Simulation summary

r2SCAN+rVV10 run on Si(110), each top Si atom capped by one H, after adsorption of 2.4 HCl nm⁻², 1.25 nm^2 surface supercell (remark: a rebuilt layer, which a real surface needn't reach; from a provisional projection) finished: bond-averaged H-Si ICOHP for added H atoms with Si coordination number 1 = -6.08 eV, ICOBI_avg (H–Si) for added H with 1 H–Si bonds = 0.94